DFT results

Crystal & Symmetry & System & Method & Remark & Formation energy [eV per atom] \\
\hline
BaSc$_2$SnO$_6$ & P4/mmm & - & optB88-vdW & doubtful: it includes the strain energy of another functional's geometry & -2.77 \\
Sn2Cd2SeTe3 & P3m1 & - & rev-vdW-DF2 & - & -0.14 \\
Fe$_5$Si & P4/mmm & - & LDA & doubtful: it includes the strain energy of another functional's geometry & -0.13 \\
FeWCl$_7$ & P1 & - & PET-OMat-S+D3(BJ) (machine-learned potential) & - & -1.05 \\
Au$_6$In$_2$SnSb & P$\bar{6}$m2 & - & BLYP & doubtful: it includes the strain energy of another functional's geometry & 0.11 \\
VTe$_5$ & Cmcm & - & SevenNet-l3i5 (machine-learned potential) & doubtful: it includes the strain energy of another functional's geometry & -0.17 \\
HfPdNiGa & F$\bar{4}$3m & - & HSE & doubtful: it includes the strain energy of another functional's geometry & -0.71 \\
AgSn$_2$InTe$_4$ & P2/m & - & rMS-RPBEl & doubtful: it includes the strain energy of another functional's geometry & -0.21 \\
HgZn$_4$S$_2$Te$_3$ & Cm & - & LAK & doubtful: it includes the strain energy of another functional's geometry & -0.60 \\
AgCu & P4/mmm & - & r²SCAN & - & 0.12 \\
CoSn$_2$Si$_2$ & C2/m & - & r2SCAN+rVV10 & doubtful: it includes the strain energy of another functional's geometry & 0.16 \\
CuCdAlS$_3$ & Cm & - & SevenNet-l3i5 (machine-learned potential) & - & -0.74 \\
Mn$_3$IrN & Pm$\bar{3}$m & - & PET-OMat-S (machine-learned potential) & not the ground state & -0.28 \\
ZrTaW & Imma & - & GGA-PBEsol & - & -0.06 \\
Fe$_4$Si$_3$Ge$_5$ & C2 & - & MACE-MPA-0 (machine-learned potential) & - & -0.04 \\
Sc$_3$RuCoAl$_3$Ga & Pm & Pm ordering, 33% unlike pairs & GGA-PBEsol & - & -0.56 \\
Sc5HfN6 & C2/m & - & PET-OMAD-S (machine-learned potential) & - & -2.14 \\
C$_{28}$H$_{14}$O$_6$ & P2$_1$/c & - & SevenNet-0+D3(BJ) (machine-learned potential) & - & -0.28 \\
dolomite-type CdMgC$_2$O$_6$ & R$\bar{3}$ & - & HSE & doubtful: it includes the strain energy of another functional's geometry & -1.80 \\
Co2In2Cu & R3m & - & GGA-PBEsol & - & 0.39 \\
Ba$_2$UMgS$_6$ & Fm$\bar{3}$m & - & GGA-PBEsol & - & -1.66 \\
Hf3Ta2WN6 & P3m1 & - & HSE & doubtful: it includes the strain energy of another functional's geometry & -1.29 \\
Nb$_2$MnSe$_4$ & C2/m & ferromagnetic & r²SCAN & doubtful: it includes the strain energy of another functional's geometry & -0.98 \\
CoMoAs$_2$ & P6$_3$/mmc & - & RPA@r2SCAN & - & -0.27 \\
Pb$_3$TaSn$_2$O$_9$ & P$\bar{3}$m1 & - & r²SCAN & - & -1.80 \\
Hg$_4$Te$_2$SSe & Cm & - & WC & doubtful: it includes the strain energy of another functional's geometry & -0.16 \\
Zr$_3$TaPt$_4$Pd$_8$ & I4/mmm & - & GAM & - & -0.63 \\
Mg$_2$Cd$_2$TeSe$_3$ & Pm & - & r²SCAN & - & -1.03 \\
Cd2SnGeP2Sb2 & C2 & - & r²SCAN & - & -0.06 \\
Sc5In2N7 & C2/m & C2/m order with 33% unlike pairs & GGA-PBEsol & - & -1.42 \\
ScAuAg & P4/mmm & - & TM & - & -0.52 \\
Hf6Ga2Ge & P4/mmm & - & MACE-MPA-0 (machine-learned potential) & - & 0.06 \\